Simulation summary

Calculations on Hf_Zr in ZrPdAs (P31m) (sublattice concentration 1/9) with PBEsol yield a substitutional energy of 0.4 eV.

With r²SCAN, we obtain for Ni_Cr (site 1 of 2) in CaCr2HfO6 (R3) (sublattice concentration 1/8) a substitutional energy of 3.7 eV.

With r²SCAN, we obtain for Hf_Zr in Mg2ZrNi9 (R-3m) (sublattice concentration 1/4) a DOS within ~0.4 eV of EF of 0.860 states/eV per atom.

With r²SCAN, we obtain for the YMn2PN(100) surface (Cmcm) (t_film = 3.6 Å) a computed band-gap energy of 0.0 eV.

With PET-OMat-S (machine-learned potential), we obtain for Sc_Ti in TiMnCoPt (F-43m) (sublattice concentration 1/8) a substitutional energy of -0.2 eV.

With MS0, we obtain for the Rb2MgHF3(100) surface (Immm) (t_film = 8.1 Å) (remark: doubtful: it includes the strain energy of another functional's geometry) a surface formation energy of 0.4 J/m².

With LDA, we obtain for the (010) surface of Ba2SeTe (Pmmn) (16.9 Å film) an electron affinity χ of 2.9 eV.

With TM, we obtain for TaSnPt2Se8 (Pm) a DOS within ~0.4 eV of EF of 0.261 states/eV per atom.

With r²SCAN+D4, we obtain for a neutral Sb vacancy in Al5As4Sb (Cm) (50-atom cell) a total spin magnetic moment of the cell of 1 μ_B and a largest on-site spin moment of 0.105 μ_B.

Calculations on V_O^0 in a sheet of ReOF2 (32-atom simulation cell) with HISS (remark: doubtful) yield a computed max. energy gap near EF of 0.877 eV.

Calculations on S_Te (3-fold site) in AgInZrTe3 (P-1) (sublattice concentration 1/18) with r²SCAN yield a computed HOMO-LUMO gap of 0.124 eV.

With LDA, we obtain for a (110) film of Fe2Ge (about 11 Å thick, with Co for the outermost Fe) an electron work function of 4.8 eV.